Calculated properties

## the gas-phase dissociative electron attachment e⁻ + NbF → Nb⁻ + F
B2GP-PLYP-D3(BJ)//ωB97X-D3(BJ) results
remark: not checked against measurements; an atom's spin-orbit lowering may be too small
thermochemical onset at 0 K: 5.21 eV

## Br-atom loss on electron ionization of gaseous SnHBr<sub>2</sub> (products: SnHBr⁺ + Br + 2 e⁻)
r2SCAN-D4//ωB97X-D3(BJ) results
remark: not checked against measurements
thermochemical onset at 0 K: 10.96 eV

## reaction AlCl2(PH3)(g) + e⁻ → AlCl2⁻(g) + PH3(g)
B2GP-PLYP-D3(BJ)//ωB97X-D3(BJ) results
remark: not checked against measurements
thermochemical onset at 0 K: -1.69 eV

## the gas-phase dissociative ionization e⁻ + LuOF → LuO⁺ + F + 2 e⁻
PBE0-D3(BJ)//ωB97X-D3(BJ) results
remark: not checked against measurements
thermochemical onset at 0 K: 12.42 eV

## gas-phase ion-pair formation e⁻ + Mo(O)Me → MoMe⁺ + O⁻ + e⁻
PBE0-D3(BJ)//ωB97X-D3(BJ) results
remark: not checked against measurements
thermochemical onset at 0 K: 11.78 eV

## gas-phase dissociative electron attachment e⁻ + Si(allyl)Me3 → Si(allyl)Me2⁻ (rearranged) + CH3
PBE0-D3(BJ)//ωB97X-D3(BJ) results
remark: not checked against measurements
thermochemical onset at 0 K: 2.84 eV

## gas-phase ion-pair dissociation e⁻ + ZrCl(OH)<sub>2</sub> → Zr(OH)<sub>2</sub>⁺ + Cl⁻ + e⁻
PBE0-D3(BJ)//ωB97X-D3(BJ) results
remark: not checked against measurements
thermochemical onset at 0 K: 8.00 eV

## gas-phase dissociative ionization e⁻ + ZnCl2(py) → ZnCl2⁺ + pyridine + 2 e⁻, py: pyridine
PBE0-D3(BJ)//ωB97X-D3(BJ) results
remark: not checked against measurements
thermochemical onset at 0 K: 12.55 eV